When Li5CrCl8 (Cmmm, no. 65) is calculated with r²SCAN + spin-orbit coupling, the MCA constant is 0.0020 MJ/m³ and the magnetic anisotropy energy (MAE) is 0.0033 meV per magnetic atom.
When iridium-193 Mössbauer spectra of Ta2NbIr (P4_2/mmc, no. 131) is calculated with r²SCAN, the Ir Mössbauer ΔEQ is 0.68 mm/s, the EFG tensor eigenvalue Vzz for Ir is 4.07 ×10²¹ V/m² and the Ir quadrupolar asymmetry parameter ηQ is 0.73.
We ran r²SCAN on Ti3Te2Se2 (C2/m) and found that its magnon stiffness constant D is 3130 meV Å² and its Aex is 4.0 pJ/m.
When La4PN2 (Cmcm, no. 63) is calculated with r²SCAN, the P quadrupolar asymmetry parameter ηQ is 0.29 and the N quadrupolar asymmetry parameter ηQ is 0.07.
We ran r²SCAN + spin-orbit coupling on Ni2IrCu (Cmmm, no. 65) and found that its μ_orb of Ir (spins ∥ b) is 0.058 Bohr magnetons and its iridium orbital moment m_orb for S ∥ a is 0.041 Bohr magnetons.
We ran r²SCAN with HSE06 band edges on an aluminum antisite on the cadmium site in Cd4Al6MoO16 (I-43m, no. 217) (optimal growth conditions for forming the defect) (remark: further charges may be stable) and found that its formation energy (EF = Eg/2) is 0.32 eV.
When AgMn(IO3)4 (P-1, no. 2) is calculated with r²SCAN + spin-orbit coupling, the m_orb(Mn) for M ∥ [0.04 1 0.52] is -0.003 Bohr magnetons.
When valence-band holes in ordered Bi2Te1.5S1.5 (R3m, no. 160) is calculated with r²SCAN + spin-orbit coupling (remark: The undoped crystal's own electrons and holes change the coefficient by 10 μV/K or more up to 10¹⁹ per cm³ at 300 K, up to 10²⁰ at 600 K and up to 10²⁰ at 900 K, and the second set's often at heavier doping and lower temperature too. Those values, of which some even have their sign reversed, hang on the gap, and on giving electrons and holes the same relaxation time. r2SCAN usually makes a gap too narrow. HSE06 gives these bands a gap of 0.03 eV), the thermoelectric power at 600 K and a carrier density of 1e+18 cm⁻³ is 13 μV/K and the thermoelectric power at 600 K and a carrier density of 1e+19 cm⁻³ is 35 μV/K.